DFT results

r2SCAN+D4 gives rhombohedral PtAuTe$_{2}$ [R3m] a ρ$_{calc}$ of 11.39 g/cm3, a ΔE vs. competing phases of 140 meV atom⁻¹ and a density of states at the Fermi level of 0.41 per eV per atom.
r2SCAN gives tetragonal Mg$_{2}$HgAs$_{2}$ [I4$_{1}$/acd] a ρ$_{calc}$ of 5.37 g/cm3, a ΔE vs. competing phases of 104 meV atom⁻¹ and a cohesive energy E$_{c}$ of 2.36 eV/atom.
PBEsol gives cubic CoNiBe$_{2}$ [Fm$\bar{3}$m] a ρ$_{calc}$ of 6.64 g/cm3, a ΔE vs. competing phases of -3 meV atom⁻¹ and a density of states at the Fermi level of 0.36 per eV per atom.
r2SCAN predicts that tetragonal Sr$_{2}$CaLaIr [P4/mmm] has a ρ$_{calc}$ of 4.50 g/cm3, a ΔE vs. competing phases of 41 meV atom⁻¹, a cohesive energy E$_{c}$ of 3.64 eV/atom and a density of states at the Fermi level of 0.65 per eV per atom.
r2SCAN predicts that tetragonal HfTaCo$_{2}$SnBi [P$\bar{4}$m2] has a ρ$_{calc}$ of 12.16 g/cm3, a ΔE vs. competing phases of 25 meV atom⁻¹ and a cohesive energy E$_{c}$ of 5.15 eV/atom.
r2SCAN predicts that tetragonal Mo$_{10}$Si$_{5}$P [I422] has a ρ$_{calc}$ of 8.31 g/cm3, a ΔE vs. competing phases of 44 meV atom⁻¹, a cohesive energy E$_{c}$ of 5.57 eV/atom and a density of states at the Fermi level of 0.64 per eV per atom.
r2SCAN gives trigonal CdZn$_{2}$TeIBr$_{3}$ [P3m1] a ρ$_{calc}$ of 4.88 g/cm3, a ΔE vs. competing phases of 142 meV atom⁻¹, a cohesive energy E$_{c}$ of 2.17 eV/atom and a density of states at the Fermi level of 0.15 per eV per atom.
r2SCAN predicts that tetragonal Ta$_{4}$RuC$_{4}$ [I4/m] has a ρ$_{calc}$ of 13.50 g/cm3, a cohesive energy E$_{c}$ of 8.15 eV/atom and a density of states at the Fermi level of 0.367 per eV per atom.
r2SCAN+U predicts that hexagonal Cu$_{3}$Co$_{4}$AuO$_{8}$ [P$\bar{6}$m2] has a ρ$_{calc}$ of 7.69 g/cm3 and a ΔE vs. competing phases of 32 meV atom⁻¹.
r2SCAN predicts that Ti4AlSiN2 [P-6m2] has a ρ$_{calc}$ of 4.50 g/cm3, a cohesive energy E$_{c}$ of 5.87 eV/atom and a density of states at the Fermi level of 0.459 per eV per atom.
PBEsol predicts that cubic SrNd$_{3}$Te$_{4}$ [Pm$\bar{3}$m] has a ρ$_{calc}$ of 6.76 g/cm3, a ΔE vs. competing phases of 26 meV atom⁻¹ and a density of states at the Fermi level of 0.50 per eV per atom.
r2SCAN gives cubic KSr$_{3}$Ta$_{4}$O$_{12}$ [Im$\bar{3}$] a ρ$_{calc}$ of 7.78 g/cm3, a ΔE vs. competing phases of 27 meV atom⁻¹, a cohesive energy E$_{c}$ of 6.72 eV/atom and a density of states at the Fermi level of 0.19 per eV per atom.
r2SCAN gives SnTa2MoSe3S3 [P-1] a ρ$_{calc}$ of 6.88 g/cm3, a ΔE vs. competing phases of 11 meV atom⁻¹ and a cohesive energy E$_{c}$ of 5.05 eV/atom.
r2SCAN predicts that monoclinic OsPtBeSi [P2$_{1}$] has a ρ$_{calc}$ of 13.92 g/cm3, a ΔE vs. competing phases of 155 meV atom⁻¹, a cohesive energy E$_{c}$ of 5.99 eV/atom and a density of states at the Fermi level of 0.28 per eV per atom.
r2SCAN predicts that monoclinic Pd$_{2}$Cu$_{3}$ [C2/m] has a ρ$_{calc}$ of 10.35 g/cm3, a ΔE vs. competing phases of 13 meV atom⁻¹, a cohesive energy E$_{c}$ of 4.08 eV/atom and a density of states at the Fermi level of 0.30 per eV per atom.
r2SCAN gives Cs3SrSiSe2S2I [P21/c] a ρ$_{calc}$ of 3.88 g/cm3, a ΔE vs. competing phases of 30 meV atom⁻¹ and a cohesive energy E$_{c}$ of 3.65 eV/atom.
r2SCAN gives hexagonal SrP [P$\bar{6}$2m] a ρ$_{calc}$ of 3.46 g/cm3, a ΔE vs. competing phases of -26 meV atom⁻¹ and a cohesive energy E$_{c}$ of 3.84 eV/atom.
r2SCAN+rVV10 gives orthorhombic Sr$_{2}$ZnAs$_{2}$ [Ibam] a ρ$_{calc}$ of 4.88 g/cm3, a ΔE vs. competing phases of -63 meV atom⁻¹ and a cohesive energy E$_{c}$ of 3.50 eV/atom.
r2SCAN predicts that tetragonal ruthenium monoboride (RuB) [I4$_{1}$md] has a ρ$_{calc}$ of 9.18 g/cm3, a ΔE vs. competing phases of 80 meV atom⁻¹, a cohesive energy E$_{c}$ of 6.52 eV/atom and a density of states at the Fermi level of 0.61 per eV per atom.
r2SCAN gives Hf3CoRh2Bi3 [Imm2] a ρ$_{calc}$ of 12.59 g/cm3, a ΔE vs. competing phases of 8 meV atom⁻¹ and a cohesive energy E$_{c}$ of 5.21 eV/atom.
r2SCAN+rVV10 gives tetragonal CsAu$_{2}$Cd$_{2}$ [I4/mmm] a ρ$_{calc}$ of 9.24 g/cm3, a ΔE vs. competing phases of 43 meV atom⁻¹, a cohesive energy E$_{c}$ of 2.40 eV/atom and a density of states at the Fermi level of 0.32 per eV per atom.
r2SCAN gives wurtzite CuCl [P63mc] a ρ$_{calc}$ of 4.28 g/cm3, a ΔE vs. competing phases of 53 meV atom⁻¹ and a cohesive energy E$_{c}$ of 3.15 eV/atom. Experimentally, CuCl (F-43m) has a cohesive energy of 143 kcal/mol (four-coordinate structure). Experimentally, CuCl (cubic, F-43m) has a density of 4.14 g/cm³ (298 K).
r2SCAN predicts that monoclinic Ga2S3 [Cc] has a ρ$_{calc}$ of 3.56 g/cm3, a ΔE vs. competing phases of -32 meV atom⁻¹ and a cohesive energy E$_{c}$ of 3.72 eV/atom. In the lab, Ga2S3 (Cc) shows a density of 3.7 g/cm³ and a cohesive energy of 3.92 eV per atom (heats of formation).
r2SCAN predicts that monoclinic Na$_{2}$CaTi$_{3}$W$_{3}$FeCo$_{5}$As$_{9}$ [Cm] has a ρ$_{calc}$ of 7.24 g/cm3, a ΔE vs. competing phases of 43 meV atom⁻¹ and a cohesive energy E$_{c}$ of 4.56 eV/atom.